Within r2SCAN+U, monoclinic CuTi2O5 (C2/c) is found to have a gain of a spin spiral over the lowest collinear order of 0.0 meV per magnetic atom, an angle from collinear of the spiral's nearest spins that turn of 0.00 ° and a twist of the spin spiral of 0 ° per nm.

Within r2SCAN+U, triclinic Li2V2P6O18·14H2O (P1) is found to have a gain of a spin spiral over the lowest collinear order of 0.0 meV per magnetic atom, an angle from collinear of the spiral's nearest spins that turn of 0.00 ° and a twist of the spin spiral of 0 ° per nm.

rhombohedral CdFe4V2O12 (R3m) was studied in r2SCAN+U, where its gain of a spin spiral over the lowest collinear order equals 13.1 meV per magnetic atom, its twist of the spin spiral equals 362 ° per nm, its period of the spin spiral equals 10 Å and its angle from collinear of the spiral's nearest spins that turn equals 62 °.

Within r2SCAN+U, rhombohedral Ba2NiTe3O12 (R-3m) is found to have a gain of a spin spiral over the lowest collinear order of 0.0 meV per magnetic atom, an angle from collinear of the spiral's nearest spins that turn of 0.00 ° and a twist of the spin spiral of 0 ° per nm.

Within r2SCAN meta-GGA, rhombohedral Cr3IrS6 (R-3) is found to have a gain of a spin spiral over the lowest collinear order of 0.0 meV per magnetic atom, a twist of the spin spiral of 0 ° per nm, an angle from collinear of the spiral's nearest spins that turn of 0.00 ° and a share of a twist's cost that competing couplings take away of 0.00 %.

Within r2SCAN+U, hexagonal Fe6In7AlO21 (P6_3/m) is found to have a gain of a spin spiral over the lowest collinear order of 4.6 meV per magnetic atom, a twist of the spin spiral of 273 ° per nm, a period of the spin spiral of 13 Å and an angle from collinear of the spiral's nearest spins that turn of 62 °.

Within r2SCAN+U, tetragonal TiTaO4 (I4_1md) is found to have a gain of a spin spiral over the lowest collinear order of 0.2 meV per magnetic atom.

NaCaGd2Y3O5Br2Cl4 (Cm) was studied in r2SCAN meta-GGA, where its gain of a spin spiral over the lowest collinear order equals 0.0 meV per magnetic atom, its angle from collinear of the spiral's nearest spins that turn equals 0.00 ° and its twist of the spin spiral equals 0 ° per nm.

rhombohedral Ba6Ni3Sc2IrO18 (R-3m) was studied in r2SCAN+U, where its gain of a spin spiral over the lowest collinear order equals 4.1 meV per magnetic atom, its twist of the spin spiral equals 210 ° per nm, its period of the spin spiral equals 17 Å and its angle from collinear of the spiral's nearest spins that turn equals 60 °.

Within r2SCAN meta-GGA, trigonal MnCoNi2Ge2 (P-3m1) is found to have a gain of a spin spiral over the lowest collinear order of 0.0 meV per magnetic atom, a twist of the spin spiral of 0 ° per nm and an angle from collinear of the spiral's nearest spins that turn of 0.00 °.

Within r2SCAN+U, Ca2V3O8 (C2/m) is found to have a gain of a spin spiral over the lowest collinear order of 0.0 meV per magnetic atom, a share of a twist's cost that competing couplings take away of 0.00 %, an angle from collinear of the spiral's nearest spins that turn of 0.00 ° and a twist of the spin spiral of 0 ° per nm.

monoclinic NiFe2O4 (C2/m) was studied in r2SCAN+U, where its gain of a spin spiral over the lowest collinear order equals 5.7 meV per magnetic atom, its twist of the spin spiral equals 147 ° per nm and its period of the spin spiral equals 25 Å.